Formula & Space group & Method & Result \\
\hline
Ag6Zn3Al & P21/m & DFT-r2SCAN & field gradient Vzz (Al) -0.31 ×10²¹ V/m²; field gradient's asymmetry (Al) 0.15; quadrupole coupling size (Al) 1.08 MHz; highest NQR line (Al) 0.323 MHz \\
GaCo3La2 & Fmmm & DFT-r2SCAN & electrons per atom (filled shells, La 5d) 2.3; band centre from the Fermi level (filled shells, La 5d) -2.02 eV; electrons per atom (filled shells, La 4f) 0.2; band centre from the Fermi level (filled shells, La 4f) -1.39 eV; electrons per atom (filled shells, Co 3d) 7.8; band centre from the Fermi level (filled shells, Co 3d) -2.07 eV \\